First-principles data

With mTASK, we obtain for Ga2Al3P2Bi3 (R3m) an effective mass of electrons of 0.04 m_e.